DFT results

[r2SCAN+rVV10] non-crystalline La₂O₃, reaction La-O + NH3 → La-NH2 + H-O of one molecule with one La-O bond, at one 3.6 Å bond picked for a low transition state and for a low product, with the attacked La bonded to 6 O, and the leaving O to 4 La at angles of 75°, 89°, 133° and 148° to the bond, in the product (remark: a learned potential made the glass; other bonds change too; the molecule falls apart with no barrier; the attacked bond doesn't fully break): Bader charge of the attacked La = 2.10 e, Bader charge of the leaving O = -1.38 e, Bader charge of the molecule's N = -1.37 e, Bader charge of the transferred H = 0.59 e